DFT results

According to B3LYP, the Pb_Sc defect in strontium scandate (SrSc2O4) (No. 63) (substitution level 1/12) has a computed electronic gap between occupied and empty levels of 1.306 eV, a net spin magnetisation per cell of 1 μB and a maximum site-projected spin moment of 0.202 μB.
At the DFT-HSE06 level, the neutral V_In defect (site 3 of 4) in In3As2Sb (No. 25) (24-atom simulation cell) shows a computed electronic gap between occupied and empty levels of 0.000 eV.
According to DFT (LDA), the Br_S defect (site 5 of 7) in Zr2Sn2S7Se (No. 156) (14.3% Br substitution) has a computed electronic gap between occupied and empty levels of 0.000 eV.
At the N12 level, the neutral V_N defect (next to 2 Ge and 2 Si) in SnGe2Si3N8 (No. 44) (28-atom simulation cell) shows a computed electronic gap between occupied and empty levels of 0.000 eV.
At the HISS level, the neutral V_In defect (site 1 of 6) in In6NPAs4 (No. 6) (24-atom simulation cell) shows a computed electronic gap between occupied and empty levels of 0.000 eV and a maximum site-projected spin moment of 0.416 μB.
At the DFT-r2SCAN level, the Ni_Al defect in Nb3Al2C (No. 213) (substitution level 1/8) shows a computed electronic gap between occupied and empty levels of 0.000 eV.
At the DFT-r2SCAN level, O substituting for Cl in K3YCl6 (R-3) (1 in 24) shows a computed electronic gap between occupied and empty levels of 1.918 eV.
At the DFT-HSE06 level, N substituting for O (site 1 of 4) in Cu2As2O7 (C2/c) (1 in 28) (remark: not the ground state) shows a computed electronic gap between occupied and empty levels of 2.231 eV, a net spin magnetisation per cell of 9 μB and a maximum site-projected spin moment of 0.803 μB.
According to DFT-HSE06, the Ga_Cd defect (next to 3 S and 1 Te) in Mg3Cd3STe5 (No. 156) (substitution level 1/12) has a computed electronic gap between occupied and empty levels of 0.000 eV.
According to HISS, the Pb_Li defect in Na2Li2RuO4 (No. 12) (substitution level 1/6) (remark: not the ground state) has a computed electronic gap between occupied and empty levels of 0.633 eV, a net spin magnetisation per cell of 5 μB and a maximum site-projected spin moment of 1.370 μB.
According to r2SCAN0, Pb substituting for Y (site 1 of 2) in La3YO6 (R-3) (1 in 4) has a computed electronic gap between occupied and empty levels of 2.063 eV, a net spin magnetisation per cell of 1 μB and a maximum site-projected spin moment of 0.233 μB.
According to DFT-HSE06, Sn substituting for V in CaV2O6 (C2/m) (1 in 6) has a computed electronic gap between occupied and empty levels of 2.704 eV, a net spin magnetisation per cell of 1 μB and a maximum site-projected spin moment of 0.866 μB.
At the DFT-HSE06 level, the Sb_Zn defect (site 1 of 2) in CdZn3S4 (No. 115) (substitution level 1/12) shows a computed electronic gap between occupied and empty levels of 0.814 eV, a net spin magnetisation per cell of 1 μB and a maximum site-projected spin moment of 0.306 μB.
According to DFT-r2SCAN, P substituting for Te in Hg2STe (P-4m2) (1 in 8) has a computed electronic gap between occupied and empty levels of 0.000 eV.
According to DFT-PBEsol, the C_N defect in In4NP3 (No. 38) (substitution level 1/4) has a computed electronic gap between occupied and empty levels of 0.000 eV.
At the DFT-HSE06 level, the Zr_Sc defect in LiSc2RuO6 (No. 14) (substitution level 1/8) (remark: not the ground state) shows a computed electronic gap between occupied and empty levels of 1.226 eV, a net spin magnetisation per cell of 11 μB and a maximum site-projected spin moment of 1.820 μB.
According to DFT-HSE06, the Pt_Ge defect in orthorhombic germanium monoselenide (25% Pt substitution) has a computed electronic gap between occupied and empty levels of 0.000 eV.
At the r2SCAN+D3(BJ) level, Bi substituting for Te in YAsTe (Pnma) (1 in 8) shows a computed electronic gap between occupied and empty levels of 0.000 eV.
At the DFT (LDA) level, the Pb_Ga defect in GaAl2Sb3 (No. 3) (substitution level 1/4) shows a computed electronic gap between occupied and empty levels of 0.000 eV.
At the mBEEF level, the neutral Sb_In defect (site 1 of 3) in In5GaP4Sb2 (No. 21) (24-atom simulation cell) shows a computed electronic gap between occupied and empty levels of 0.000 eV.
At the PBEsol+D3(BJ) level, Si6CGe5 (No. 5) shows a computed electronic gap between occupied and empty levels of 0.159 eV.
At the DFT-r2SCAN level, the N_O defect (site 2 of 4) in Ba2Sc2O5 (No. 15) (substitution level 1/20) shows a computed electronic gap between occupied and empty levels of 1.219 eV.
According to DFT-HSE06, the Zr_Ti defect in Ti2NbVO8 (No. 71) (substitution level 1/8) has a computed electronic gap between occupied and empty levels of 2.142 eV, a net spin magnetisation per cell of 8 μB and a maximum site-projected spin moment of 1.619 μB.
At the DFT-HSE06 level, the neutral In_As defect (site 1 of 3) in In5AlAs3Sb3 (No. 6) (24-atom simulation cell) shows a computed electronic gap between occupied and empty levels of 0.000 eV and a maximum site-projected spin moment of 0.000 μB.
At the WC level, the neutral Al_i defect in GaAl7As4Sb4 (No. 146) (32-atom simulation cell) shows a computed electronic gap between occupied and empty levels of 0.000 eV.
According to DFT (LDA), In substituting for Hf (site 2 of 4) in Hf4SnS3Se7 (P3m1) (1 in 12) has a computed electronic gap between occupied and empty levels of 0.000 eV.
At the DFT-HSE06 level, Nb substituting for Hf in MnHfF6 (R-3) (1 in 4) shows a computed electronic gap between occupied and empty levels of 2.334 eV, a net spin magnetisation per cell of 21 μB and a maximum site-projected spin moment of 4.489 μB.
According to N12, the Ag_Pt defect in PtN2O2 (No. 166) (substitution level 1/7) has a computed electronic gap between occupied and empty levels of 0.000 eV.
According to DD-PBE0, the N_O defect (site 3 of 8) in Y2TaNbO8 (No. 1) (substitution level 1/24) has a computed electronic gap between occupied and empty levels of 3.238 eV, a net spin magnetisation per cell of 1 μB and a maximum site-projected spin moment of 0.664 μB.
According to GW (G0W0@r2SCAN), the neutral V_Ca defect in Ca2HgI4 (No. 166) (28-atom simulation cell) has a computed electronic gap between occupied and empty levels of 2.957 eV.
At the DFT-HSE06 level, TaAgS2 (No. 194) shows a computed electronic gap between occupied and empty levels of 0.087 eV.
At the optB86b-vdW level, CdSnSe2 (No. 2) shows a computed electronic gap between occupied and empty levels of 0.000 eV.